Computed values

extra Rb atom in OSG (SiCOH) in which one quarter of the bridges are CH2, q = +1, ensemble mean over amorphous models, lowest-energy site in each; r2SCAN (remark: this method missed its lab check; the glass is a bond-switching model); shortest interatomic distance from Rb: 2.85 angstrom